DFT results

Within optB88-vdW//rev-vdW-DF2, the dissociation of adsorbed Pt(CH₃C(O)CHC(CH₂)O)(acac) into Pt(acac)* and CH₃C(O)CHC(CH₂)O* on Pt(111) (acac: acetylacetonate) (remark: the same calculation in rev-vdW-DF2 missed its lab check; DFT didn't follow the whole path; the saddle is mainly another motion than the bond's breaking) is found to have a barrier height from the adsorbed reactant to the transition state of 1.09 eV.
the reaction Al(N(CH3)2)2(Me-amd)* → Al(N(CH3)2)(Me-amd)* + N(CH3)2* on Al/Cu-terminated θ-CuAl2(101) (Me-amd: N,N'-dimethylacetamidinate) was studied in rev-vdW-DF2 (remark: this method missed its lab check), where its barrier height from the adsorbed reactant to the transition state equals 0.65 eV and its saddle-point energy with respect to the gaseous reactant equals -1.58 eV.